Calculated properties

SCAN0 predicts that a V$_\text{O}$ (q = 0) center (4-fold site) in AgPd$_{2}$AuO$_{4}$ in #10 (supercell size: 24 atoms) (remark: doubtful) has a theoretical largest eigenvalue gap in the neighborhood of the Fermi level of 0.789 eV.
HISS predicts that a Ca$_\text{Mg}$ (q = 0) center (4-fold site) in CaMg$_{2}$AsSb in #156 (supercell size: 45 atoms) has a theoretical largest eigenvalue gap in the neighborhood of the Fermi level of 1.882 eV and a theoretical occupied-unoccupied gap of 1.882 eV.
r2SCAN0 gives Hg substituting for Ag (3-fold site) in Ca2RuAg3O6 in C2/m (1 in 9) (remark: not the ground state; doubtful: the k-mesh, or the interpolation on it, may be too coarse) a theoretical largest eigenvalue gap in the neighborhood of the Fermi level of 1.192 eV and a theoretical occupied-unoccupied gap of 0.203 eV.
DD-r2SCANH predicts that a Te$_\text{I}$ center in gold monoiodide (AuI) in #67 (1/16 substitution) has a theoretical largest eigenvalue gap in the neighborhood of the Fermi level of 1.255 eV, a theoretical occupied-unoccupied gap of 0.876 eV, a total spin moment m$_{s}$ of the cell of 1 μ_B and a highest spin moment of any atom of 0.439 μ_B.
HSE12s gives a Br$_\text{Cl}$ center in Sn$_{2}$F$_{3}$Cl in #198 (1/4 substitution) a theoretical largest eigenvalue gap in the neighborhood of the Fermi level of 4.338 eV and a theoretical occupied-unoccupied gap of 4.338 eV.
DFT-LDA predicts that a Ca$_\text{Mg}$ center in MgSnPAs in #24 (1/10 substitution) has a theoretical largest eigenvalue gap in the neighborhood of the Fermi level of 0.769 eV and a theoretical occupied-unoccupied gap of 0.769 eV.
DFT-LDA predicts that a neutral S vacancy (next to 4 Cd) in Cd3Zn3S2Se4 in P3m1 (48-atom cell) has a theoretical largest eigenvalue gap in the neighborhood of the Fermi level of 0.802 eV and a theoretical occupied-unoccupied gap of 0.802 eV.
r2SCANh predicts that a V$_\text{Br}$ (q = 0) center (5-fold site) in Na$_{2}$SnBr$_{4}$ in #65 (supercell size: 28 atoms) (remark: doubtful) has a theoretical largest eigenvalue gap in the neighborhood of the Fermi level of 1.745 eV.